{"formula": "PdCo₃Fe₄(100) slab", "sg": "I4/mmm, no. 139", "case": "5.8 Å slab", "xc": "r2SCAN meta-GGA", "net moment [μB per atom]": 2.3}